HfNb3O8 (Pmmm), ε_biax = -0.8% in the (001) plane | DFT-r2SCAN | longest Hf bond length in the first coordination shell 2.066 Å | ε_⊥ (normal to the (001) plane) 0.397 %